First-principles data

## CuAu-I ordered InGaAs2 [P-4m2], S on As's site next to a vacancy of In, an ordered alloy, in its lowest form at each charge
DD-r2SCAN results
remark: not checked against measurements
P_min (q = -2, EF at VBM), lowest principal value of the elastic dipole tensor Pij (P > 0 for expansion): -13.8 eV
middle of the three eigenvalues of the elastic dipole P, charge state q = -2, Fermi level pinned at the VBM, P > 0 for expansion: -13.5 eV
highest elastic dipole principal value for the defect with charge -2, Fermi level at the top of the valence band (expansion positive): -5.5 eV

## zinc-blende GaP [F-43m], Si on Ga's site next to Si on Ga's site, in its lowest form at each charge
hybrid DFT (HSE06) results
remark: the pair may not be bound; not checked against measurements
P_min (q = +2, EF at VBM), lowest principal value of the elastic dipole tensor Pij (P > 0 for expansion): -3.2 eV
middle of the three eigenvalues of the elastic dipole P, charge state q = +2, Fermi level pinned at the VBM, P > 0 for expansion: -3.0 eV
highest elastic dipole principal value for the defect with charge +2, Fermi level at the top of the valence band (expansion positive): -2.7 eV

## ZrSiO4 [I41/amd], Y on Zr's site next to Y on Zr's site, in its lowest form at each charge
DFT (r2SCAN) results
remark: the pair may not be bound; not checked against measurements
P_min (q = -2, EF at VBM), lowest principal value of the elastic dipole tensor Pij (P > 0 for expansion): 23.4 eV
middle of the three eigenvalues of the elastic dipole P, charge state q = -2, Fermi level pinned at the VBM, P > 0 for expansion: 23.5 eV
highest elastic dipole principal value for the defect with charge -2, Fermi level at the top of the valence band (expansion positive): 27.2 eV

## alpha-quartz germanium dioxide, F–vacancy defect pair (F_O–Va_O), charge-state-specific ground-state geometry
hybrid DFT (HSE06) results
remark: not checked against measurements
P_min (q = -1, EF at VBM), lowest principal value of the elastic dipole tensor Pij (P > 0 for expansion): -10.2 eV
middle of the three eigenvalues of the elastic dipole P, charge state q = -1, Fermi level pinned at the VBM, P > 0 for expansion: -2.0 eV
highest elastic dipole principal value for the defect with charge -1, Fermi level at the top of the valence band (expansion positive): -0.8 eV

## silicon (Si), Ga–Pt defect pair (Ga_Si–Pt_Si), charge-state-specific ground-state geometry
DFT (r2SCAN) results
algebraically smallest eigenvalue of Pij, the elastic dipole tensor, in the 0 charge state (positive if the crystal expands): -2.5 eV
P2 (q = 0), elastic dipole tensor eigenvalue with P1 ≤ P2 ≤ P3 (positive for expansion): -1.1 eV
maximum eigenvalue of the elastic dipole tensor Pij for q = 0 (positive = expansive): 7.0 eV

## magnesium oxide (MgO), C–vacancy defect pair (C_O–Va_O), in the energetically most favorable arrangement on its migration route
DFT (r2SCAN) results
remark: a rival form or path lies close; not checked against measurements
P_min (q = -2, EF at VBM), lowest principal value of the elastic dipole tensor Pij (P > 0 for expansion): 16.7 eV
middle of the three eigenvalues of the elastic dipole P, charge state q = -2, Fermi level pinned at the VBM, P > 0 for expansion: 18.3 eV
highest elastic dipole principal value for the defect with charge -2, Fermi level at the top of the valence band (expansion positive): 18.7 eV

## zinc-blende boron nitride, S–S defect pair (S_N–S_N), charge-state-specific ground-state geometry
hybrid DFT (HSE06) results
remark: not checked against measurements
algebraically smallest eigenvalue of Pij, the elastic dipole tensor, in the 0 charge state (positive if the crystal expands): 47.4 eV
P2 (q = 0), elastic dipole tensor eigenvalue with P1 ≤ P2 ≤ P3 (positive for expansion): 55.1 eV
maximum eigenvalue of the elastic dipole tensor Pij for q = 0 (positive = expansive): 58.6 eV

## α-alumina [R-3c, No. 167], Ca–Hf defect pair (Ca_Al–Hf_Al), charge-state-specific ground-state geometry
DD-r2SCAN results
remark: not checked against measurements
algebraically smallest eigenvalue of Pij, the elastic dipole tensor, in the 0 charge state (positive if the crystal expands): 28.9 eV
P2 (q = 0), elastic dipole tensor eigenvalue with P1 ≤ P2 ≤ P3 (positive for expansion): 43.2 eV
maximum eigenvalue of the elastic dipole tensor Pij for q = 0 (positive = expansive): 43.2 eV

## zinc-blende GaAs [F-43m], Ga on As's site next to Te on As's site, in its lowest form at each charge
DFT (r2SCAN) results
P_min (q = -1, EF at VBM), lowest principal value of the elastic dipole tensor Pij (P > 0 for expansion): 7.7 eV
middle of the three eigenvalues of the elastic dipole P, charge state q = -1, Fermi level pinned at the VBM, P > 0 for expansion: 7.9 eV
highest elastic dipole principal value for the defect with charge -1, Fermi level at the top of the valence band (expansion positive): 8.1 eV

## ordered Hf0.5Zr0.5O2 [Pc, No. 7], La–Y defect pair (La_Hf–Y_Zr), alloy with ordered site occupancies, energetically preferred defect structure taken separately for each charge
hybrid DFT (HSE06) results
remark: the pair may not be bound; not checked against measurements
P_min (q = -2, EF at VBM), lowest principal value of the elastic dipole tensor Pij (P > 0 for expansion): 22.0 eV
middle of the three eigenvalues of the elastic dipole P, charge state q = -2, Fermi level pinned at the VBM, P > 0 for expansion: 28.9 eV
highest elastic dipole principal value for the defect with charge -2, Fermi level at the top of the valence band (expansion positive): 39.1 eV

## 4H-silicon carbide, C–F defect pair (C_i–F_i), charge-state-specific ground-state geometry
hybrid DFT (HSE06) results
remark: not checked against measurements
P_min (q = -2, EF at VBM), lowest principal value of the elastic dipole tensor Pij (P > 0 for expansion): 21.3 eV
middle of the three eigenvalues of the elastic dipole P, charge state q = -2, Fermi level pinned at the VBM, P > 0 for expansion: 24.4 eV
highest elastic dipole principal value for the defect with charge -2, Fermi level at the top of the valence band (expansion positive): 32.1 eV

## monoclinic hafnium oxide [P21/c, No. 14], W–Y defect pair (W_Hf–Y_Hf), charge-state-specific ground-state geometry
DFT (r2SCAN) results
remark: not checked against measurements
P_min (q = +1, EF at VBM), lowest principal value of the elastic dipole tensor Pij (P > 0 for expansion): -0.8 eV
middle of the three eigenvalues of the elastic dipole P, charge state q = +1, Fermi level pinned at the VBM, P > 0 for expansion: 2.6 eV
highest elastic dipole principal value for the defect with charge +1, Fermi level at the top of the valence band (expansion positive): 4.8 eV

## gallium nitride (GaN), Fe–Li defect pair (Fe_Ga–Li_Ga), charge-state-specific ground-state geometry
DD-r2SCAN results
remark: not checked against measurements
P_min (q = -1, EF at VBM), lowest principal value of the elastic dipole tensor Pij (P > 0 for expansion): 1.6 eV
middle of the three eigenvalues of the elastic dipole P, charge state q = -1, Fermi level pinned at the VBM, P > 0 for expansion: 3.4 eV
highest elastic dipole principal value for the defect with charge -1, Fermi level at the top of the valence band (expansion positive): 4.6 eV

## low quartz (silica), B–S defect pair (B_Si–S_O), charge-state-specific ground-state geometry
DFT (r2SCAN) results
remark: the supercell may bias an open shell's anisotropy; not checked against measurements
algebraically smallest eigenvalue of Pij, the elastic dipole tensor, in the 0 charge state (positive if the crystal expands): -2.6 eV
P2 (q = 0), elastic dipole tensor eigenvalue with P1 ≤ P2 ≤ P3 (positive for expansion): -1.0 eV
maximum eigenvalue of the elastic dipole tensor Pij for q = 0 (positive = expansive): 11.7 eV

## aluminum nitride (AlN), Hf–Y defect pair (Hf_Al–Y_Al), charge-state-specific ground-state geometry
DFT (r2SCAN) results
remark: not checked against measurements
P_min (q = +1, EF at VBM), lowest principal value of the elastic dipole tensor Pij (P > 0 for expansion): 25.3 eV
middle of the three eigenvalues of the elastic dipole P, charge state q = +1, Fermi level pinned at the VBM, P > 0 for expansion: 27.4 eV
highest elastic dipole principal value for the defect with charge +1, Fermi level at the top of the valence band (expansion positive): 27.7 eV

## C [Fd-3m], Al on C's site next to N on C's site, in its lowest form at each charge
DD-r2SCAN results
P_min (q = +1, EF at VBM), lowest principal value of the elastic dipole tensor Pij (P > 0 for expansion): 22.5 eV
middle of the three eigenvalues of the elastic dipole P, charge state q = +1, Fermi level pinned at the VBM, P > 0 for expansion: 28.7 eV
highest elastic dipole principal value for the defect with charge +1, Fermi level at the top of the valence band (expansion positive): 31.2 eV

## rhombohedral lanthanum aluminate, interstitial Cr atom, in the energetically most favorable arrangement on its migration route
DFT (r2SCAN) results
remark: rough, as the host's stress is far from linear; a rival form or path lies close; the supercell may bias an open shell's anisotropy; not checked against measurements
P_min (q = +2, EF at VBM), lowest principal value of the elastic dipole tensor Pij (P > 0 for expansion): 15.4 eV
middle of the three eigenvalues of the elastic dipole P, charge state q = +2, Fermi level pinned at the VBM, P > 0 for expansion: 17.8 eV
highest elastic dipole principal value for the defect with charge +2, Fermi level at the top of the valence band (expansion positive): 34.8 eV

## cubic calcium fluoride, Mg–vacancy defect pair (Mg_Ca–Va_Ca), in the energetically most favorable arrangement on its migration route
DFT (r2SCAN) results
remark: not checked against measurements
P_min (q = -2, EF at VBM), lowest principal value of the elastic dipole tensor Pij (P > 0 for expansion): 3.0 eV
middle of the three eigenvalues of the elastic dipole P, charge state q = -2, Fermi level pinned at the VBM, P > 0 for expansion: 4.7 eV
highest elastic dipole principal value for the defect with charge -2, Fermi level at the top of the valence band (expansion positive): 6.9 eV

## cubic Y2O3 [Ia-3], interstitial Pd, in the lowest form on its migration path
hybrid DFT (HSE06) results
remark: a rival form or path lies close; not checked against measurements
algebraically smallest eigenvalue of Pij, the elastic dipole tensor, in the 0 charge state (positive if the crystal expands): 11.4 eV
P2 (q = 0), elastic dipole tensor eigenvalue with P1 ≤ P2 ≤ P3 (positive for expansion): 14.9 eV
maximum eigenvalue of the elastic dipole tensor Pij for q = 0 (positive = expansive): 21.4 eV

## β-gallium oxide [C2/m, No. 12], Ca–Sn defect pair (Ca_Ga–Sn_Ga), charge-state-specific ground-state geometry
DD-r2SCAN results
remark: not checked against measurements
algebraically smallest eigenvalue of Pij, the elastic dipole tensor, in the 0 charge state (positive if the crystal expands): 19.9 eV
P2 (q = 0), elastic dipole tensor eigenvalue with P1 ≤ P2 ≤ P3 (positive for expansion): 20.9 eV
maximum eigenvalue of the elastic dipole tensor Pij for q = 0 (positive = expansive): 25.8 eV

## β-silicon nitride [P63/m, No. 176], C–Mg defect pair (C_N–Mg_Si), charge-state-specific ground-state geometry
DFT (r2SCAN) results
remark: the pair may not be bound; the supercell may bias an open shell's anisotropy; not checked against measurements
P_min (q = -2, EF at VBM), lowest principal value of the elastic dipole tensor Pij (P > 0 for expansion): 15.5 eV
middle of the three eigenvalues of the elastic dipole P, charge state q = -2, Fermi level pinned at the VBM, P > 0 for expansion: 21.9 eV
highest elastic dipole principal value for the defect with charge -2, Fermi level at the top of the valence band (expansion positive): 27.8 eV

## zinc oxide (ZnO), Nb-on-Zn substitution, charge-state-specific ground-state geometry
DFT (r2SCAN) results
remark: not checked against measurements
P_min (q = +3, EF at VBM), lowest principal value of the elastic dipole tensor Pij (P > 0 for expansion): 14.0 eV
middle of the three eigenvalues of the elastic dipole P, charge state q = +3, Fermi level pinned at the VBM, P > 0 for expansion: 20.8 eV
highest elastic dipole principal value for the defect with charge +3, Fermi level at the top of the valence band (expansion positive): 20.8 eV

## hafnon (hafnium silicate), Ti–vacancy defect pair (Ti_Hf–Va_Hf), charge-state-specific ground-state geometry
DD-r2SCAN results
remark: not checked against measurements
algebraically smallest eigenvalue of Pij, the elastic dipole tensor, in the 0 charge state (positive if the crystal expands): -13.5 eV
P2 (q = 0), elastic dipole tensor eigenvalue with P1 ≤ P2 ≤ P3 (positive for expansion): -4.6 eV
maximum eigenvalue of the elastic dipole tensor Pij for q = 0 (positive = expansive): -0.9 eV

## zinc-blende ZnS, Cd–vacancy defect pair (Cd_Zn–Va_Zn), in the energetically most favorable arrangement on its migration route
hybrid DFT (HSE06) results
remark: a rival form or path lies close; not checked against measurements
P_min (q = -2, EF at VBM), lowest principal value of the elastic dipole tensor Pij (P > 0 for expansion): 0.2 eV
middle of the three eigenvalues of the elastic dipole P, charge state q = -2, Fermi level pinned at the VBM, P > 0 for expansion: 1.0 eV
highest elastic dipole principal value for the defect with charge -2, Fermi level at the top of the valence band (expansion positive): 1.5 eV